crystal	space group	system	method	remark	ballistic conductance relative to the clean film along the same crystal direction
titanium disilicide	#70	unsupported (111) film with a thickness of 1.24 nm, made, with a the shortest axis and c the longest, 20 atomic layers, both faces Si-terminated and cut 0.28 Å above the next Si layer, with 4.4 H atoms/nm² adsorbed in an ordered layer on the top face, 300 K, current along [1-10]	PBEsol on rescaled r2SCAN geometries	not checked against measurements; for the clean film: partly reconstructed from the ideal cut	0.704